First-principles data

* CuGaS2 in Pmn21: r2SCAN+D3(BJ)-ATM formation energy from the elements -0.7 eV atom⁻¹